DFT results

| Crystal | Space group | System | Functional | Strain energy [meV per atom] | τ [GPa] |
|---|---|---|---|---|---|
| zinc-blende mercuric selenide | F-43m, cubic | sheared by +2.4% between the [110] and [001] axes | DFT-PBEsol | 1.115 | 0.525 |